Computed values

Experimentally, NbB (Cmcm) has a work function of 3.61 eV (298 K). At the r²SCAN level, a (116) slab of niobium monoboride (NbB) in I4$_1$/amd shows a work function of 3.5 eV. According to r²SCAN, the Heusler Co$_2$MnSi(110) surface in Fm-3m has a work function of 4.7 eV. At the r²SCAN level, the (110) surface of Ni2FeSn in Fm-3m shows a work function of 4.6 eV. At the r²SCAN level, the U$_2$ZnGa$_3$(11-20) surface in P6$_3$/mmc shows a work function of 4.1 eV. At the r²SCAN level, the TcMn$_4$OsZn$_2$C(112) surface in Pmmm shows a work function of 4.8 eV. According to r²SCAN, the (11-20) surface of Ti3Se4 in P63/m has a work function of 4.6 eV. At the r²SCAN level, the Nb$_2$W$_3$Mo$_4$(11-20) surface in P-3m1 shows a work function of 4.6 eV. According to r²SCAN, the TaNiB(170) surface in Cmcm (non-spin-polarized) has a work function of 4.7 eV. According to r²SCAN, the Y$_3$FeNi(20-3) surface in C2/m has a work function of 2.8 eV. According to r²SCAN, the MnIr$_2$(01-11) surface in P-3m1 has a work function of 5.0 eV. According to r²SCAN+rVV10, the ordered Cd$_{0.5}$Zn$_{0.5}$GeAs$_2$(103) surface in I-42m has a work function of 4.5 eV. At the r²SCAN level, a (100) slab of titanium monohydride (TiH) in Fm-3m shows a work function of 4.1 eV.